First-principles data

Compound, System, Theory, Remark, "Core-level W 4f7/2 binding energy (from the Fermi level, calibrated to one measured line) [eV]", Core-level W 4f7/2 binding-energy shift (relative to the substrate's own line) [eV], Initial-state part of the W 4f7/2 shift (relative to the substrate's own line) [eV], Final-state (screening) part of the W 4f7/2 shift (relative to the substrate's own line) [eV]
bare W(110), "surface W atom (bonded to 10 W, and to N of the adsorbate; 0.1 Å above the adsorbate-free surface's top heavy atom) beside intact adsorbed SiMe3(NMe2), coverage 0.88 per nm²", r²SCAN ΔSCF on r²SCAN+rVV10 geometries, "its lab check passed, but had no case like this", 31.29, -0.10, 0.09, -0.19